- ordered Mg$_{0.5}$Hg$_{0.5}$F$_{2}$ (Cmmm), +1.6% biaxial strain in the (100) plane: LDA strain energy per atom 4.280 meV/atom, mean biaxial stress (tension positive) 3.624 GPa
- HfTiNb$_{2}$Si$_{4}$ (hafnium titanium niobium silicide) (Pm), -0.75% biaxial strain in the (100) plane: r²SCAN lattice parameter a 5.100 Å, cell length b 3.689 Å, unit-cell edge length c 6.542 Å, mass density 7.077 g/cm3, mean distance to the closest neighbouring atom 2.501 Å, shortest Nb nearest-neighbour distance 2.596 Å
- InBNSb (R3m), +1.5% uniaxial strain along [11-20], other dimensions held: PBE+D4 DOS near E$_{F}$ (about ±0.2 eV) 0.126 states/eV per atom
- CuPt-ordered InAs$_{0.5}$Sb$_{0.5}$: PBE+D2 volume per atom 31.0 Å^3/atom
- Hg$_{8}$Se$_{2}$Te$_{3}$S$_{3}$ (Pm): PBE computed energy band gap 0.00 eV
- Si$_{2}$CGe (P-6m2), at 2 GPa: rev-vdW-DF2 volume per atom 18.8 Å^3/atom
- AlInPAs (P3m1): PET-OMAD-S (machine-learned potential) volume per atom 24.1 Å^3/atom
- intermetallic SrHfZn$_{2}$ (P4/mmm), -1% uniaxial strain along [001]: PBE lattice parameter a 3.491 Å, unit-cell edge length c 7.377 Å, mass density 7.330 g/cm3, mean distance to the closest neighbouring atom 2.981 Å, shortest Zn nearest-neighbour distance 2.866 Å, maximum first-shell bond length around zinc 2.910 Å
- WCS (C2/m): r²SCAN enthalpy of formation 0.29 eV atom⁻¹
- TaMoS$_{4}$ (tantalum molybdenum sulfide) (P-3m1), -1.6% biaxial strain in the (10-10) plane: LDA DOS near E$_{F}$ (about ±0.4 eV) 0.321 states/eV per atom
- SrCa$_{2}$F$_{6}$ (strontium calcium fluoride) (P-3m1), -3.6% biaxial strain in the (0001) plane: PET-MAD-S 1.6 (machine-learned potential) strain energy per atom 15.66 meV/atom, mean biaxial stress (tension positive) -4.948 GPa
- ordered GaSe$_{0.25}$S$_{0.75}$ (P3m1): GW (G0W0 from PBE) computed energy band gap 2.22 eV